Calculated properties

reaction HfCl3(NiPr2)(g) + e⁻ → HfCl2(NiPr2)⁺(g, rearranged) + Cl⁻(g) + e⁻ by ωB97M-V//ωB97X-D3(BJ) (remark: not checked against measurements) -> thermochemical onset at 0 K 7.91 eV
gas-phase ion-pair formation e⁻ + SnMe2I → SnMeI⁺ + CH3⁻ + e⁻ by ωB97M-V//ωB97X-D3(BJ) (remark: not checked against measurements) -> thermochemical onset at 0 K 9.64 eV